Simulation summary

crystal & space group & theory & mean Bader basin volume (Nb) [Å³] & mean Bader basin volume (Co) [Å³] & mean Bader basin volume (As) [Å³] \\
\hline
Nb$_{6}$CoAs$_{2}$ & P-62m & r2SCAN & 15.6 & 15.2 & 19.9 \\